Calculated properties

HISS gives a Si dangling bond (backed by three C) with N in place of the Si near the interface of SiO2 on the polar faces of 4H-SiC (model 3) (interface 1 (SiO₂ on the silicon face, (0001), of 4H-SiC), 0.7 Å into the 4H-SiC) (remark: one site in one model; one charge is only metastable; the defect moves or rebonds away from this site; the same calculation in HSE06 missed its lab check) an ε(+2/+1) − E_VBM, 4H-SiC of -0.04 eV.

TASK gives a near-interface V_Si at Al₂O₃/4H-SiC(0001) (5.9 Å inside 4H-SiC from interface 1, where its Si face (0001) meets Al₂O₃, site bonded to 4 C) (remark: one site in one model; the same calculation in HSE06 missed its lab check) an ε(-1/-2) − E_VBM, 4H-SiC of 1.98 eV, an ε(-2/-3) − E_VBM, 4H-SiC of 2.32 eV and an ε(-3/-4) − E_VBM, 4H-SiC of 2.83 eV.